Formula & Space group & System & Method & Result \\
\hline
cubic perovskite BaTiO₃ & - & under uniaxial strain of -1.5% in the [111] direction & DFT-LDA & ΔE vs. the undeformed cell 2.954 meV per atom; σ (uniaxial, tension positive) -5.153 GPa \\
ordered GeS₀.₅Te₀.₅ & R-3m & - & GGA-PBEsol & V/N 22.2 Å^3/atom \\
LuScTa₂O₈ & Cm & under uniaxial strain of -3% in the [100] direction & PET-MAD-S 1.6 (machine-learned potential) & ΔE vs. the undeformed cell 7.841 meV per atom; σ (uniaxial, tension positive) -5.880 GPa \\
HgSiNAs & P3m1 & - & GGA-PBE & unit-cell parameter a 3.760 angstrom; c lattice constant 6.323 angstrom; volumetric mass density 6.812 g/cm3; average distance from each atom to its closest neighbor 2.039 angstrom \\